{"formula": "tetragonal Cs3MnI5", "sg": "I4/mcm", "case": "neutral V_I center (next to 1 Mn), periodic cell with 36 atoms", "xc": "r²SCAN+rVV10", "cell spin magnetic moment [μ_B]": 19, "maximum atom-resolved spin moment [μ_B]": 4.508}
{"formula": "cubic Ba2CrNbO6", "sg": "Fm-3m", "case": "neutral V_O center, periodic cell with 40 atoms", "xc": "r²SCAN+rVV10", "remark": "not the ground state", "cell spin magnetic moment [μ_B]": 12, "maximum atom-resolved spin moment [μ_B]": 2.896}